Calculated properties

When H2 adsorbed on amorphous SiO₂ surface with 4.1 OH groups per nm² after tetrakis(dimethylamido)molybdenum reacts with O-H* to form O-Mo(NMe2)3* and release dimethylamine (1.45 nm² supercell, gas pressure 10 Pa) is calculated with transition-state theory on rev-vdW-DF2//r²SCAN+rVV10 (remark: not checked against measurements; one patch of a glass that a learned potential made; the adsorbed molecule has a nearly broken bond; the slab has a lower form), the log10 of the fractional coverage of physisorbed or chemisorbed intact molecules in equilibrium with the gas at 250 °C, not counting reactions is -10.6. When the reaction Si-H* + AlMe3 → Si-AlMe2* + CH4 (ligand exchange on a hydrogen-ended surface) on Si0.5Ge0.5(100)-(2×1), with one H on each dimer atom (1.22 nm² cell) is calculated with transition-state theory on RPBE//r²SCAN+rVV10 (remark: not checked against measurements; one random arrangement of the alloy), the log10 of the rate in s⁻¹ per unoccupied site for gas-phase reactant at 1 Torr crossing the barrier at 100 °C is -16.5, the log10 of the rate in s⁻¹ per unoccupied site for gas-phase reactant at 1 Torr crossing the barrier at 200 °C is -12.9, the log10 of the rate in s⁻¹ per unoccupied site for gas-phase reactant at 1 Torr crossing the barrier at 300 °C is -10.6 and the log10 of the rate in s⁻¹ per unoccupied site for gas-phase reactant at 1 Torr crossing the barrier at 400 °C is -8.9. We ran rev-vdW-DF2//r²SCAN+rVV10 on the reaction Cl* + H* → HCl(g) (recombinative desorption) at the two atoms of one dimer (Ge-Cl and Sn-H) on H-terminated Ge(001)-(2×1) except at the reaction site (cell cross-section 2.56 nm² parallel to the surface) (remark: not checked against measurements) and found that its ΔE_rxn (separated products) is 1.34 eV, its pre-desorption reaction energy (to adsorbed products) is 1.10 eV and its desorption energy of the gaseous product is 0.24 eV. We ran HISS on F on O's site in amorphous In-Ga-Zn oxide (In:Ga:Zn = 3:1:2) (at an O site originally bonded to In at 2.07 Å, In at 2.13 Å, In at 2.15 Å) (remark: a learned potential made the glass; not checked against measurements; one site in one model) and found that its energy of reaction of ½F₂ with the oxygen vacancy of charge 0 to give a filled site of charge +1 (Fermi level at the bottom of the conduction band, negative if energetically favourable) is -5.40 eV and its energy of reaction of ½F₂ with the oxygen vacancy of charge +2 to give a filled site of charge +1 (Fermi level at the bottom of the conduction band, negative if energetically favourable) is -4.78 eV.